Calculated properties

crystal & system & theory & remark & result \\
\hline
bilayer of α-In2Se3-type Al2Te3 (fourfold side down) in AbBcA CbBaC stacking & stacking listed bottom to top, anions in uppercase & r2SCAN+rVV10 & not checked against measurements; rough, as the gap is nearly or fully closed & valence band maximum at 0.26 of the way from Γ to M relative to the upper vacuum level -5.854 eV; share of the VBM partial charge density in layer 1 from the bottom 0.00 %; share of the VBM partial charge density in layer 2 from the bottom 100 %; E$_{CBM}$(M) − E$_{vac}$ (top side) -5.810 eV; share of the CBM partial charge density in layer 1 from the bottom 98 %; share of the CBM partial charge density in layer 2 from the bottom 2 % \\
a bilayer of BiTeCl (Te-Bi-Cl from the bottom) in AbC AbC stacking & sites lettered from the bottom, anions in capitals & rev-vdW-DF2 & not checked against measurements & VBM relative to the vacuum level above -7.046 eV; conduction band minimum relative to the top vacuum level -6.126 eV \\
bilayer of H-WSeTe (Te-W-Se from the bottom) on H-WSeTe (Se-W-Te from the bottom) in AbA CbC stacking & stacking listed bottom to top, anions in uppercase & rev-vdW-DF2 with spin-orbit coupling & not checked against measurements & valence band edge E$_{v}$(K) relative to the vacuum above the top surface -5.267 eV; share of the VBM partial charge density in layer 1 from the bottom 50 %; share of the VBM partial charge density in layer 2 from the bottom 50 %; CB edge position (0.58 of the way from the zone centre to K) vs. top vacuum level -4.247 eV; share of the CBM partial charge density in layer 1 from the bottom 50 %; share of the CBM partial charge density in layer 2 from the bottom 50 % \\
AbC-AbC-stacked parallel CaI$_{2}$ bilayer & stacking listed bottom to top, anions in uppercase & rev-vdW-DF2 & not checked against measurements & VBM relative to the vacuum level above -6.776 eV; conduction band minimum relative to the top vacuum level -3.090 eV \\